When anatase TiO2 co-doped with 1 Sr substituting for Ti and 2 interstitial H per 16 formula units (lowest arrangement found, stress-free, space group C2, the ideal anatase cell's axes a ≤ b) is calculated with PBEsol on r2SCAN+rVV10 geometries (remark: not checked against measurements), the mean Born effective charge of O along a is -3.03 e, the mean Born effective charge of O along b is -3.03 e, the mean Born effective charge of O along c is -2.70 e, the mean Born effective charge of H along a is 0.54 e, the mean Born effective charge of H along b is 0.54 e and the mean Born effective charge of H along c is 0.37 e.
We ran hybrid DFT (HSE06) on complex of Hf_Mo and a nearby H adatom in unsupported monolayer 2H-MoS2 (remark: the same atoms are lower as another defect; not checked against measurements) and found that its formation energy when neutral (from hcp Hf, H2 gas and bcc Mo) is -0.01 eV.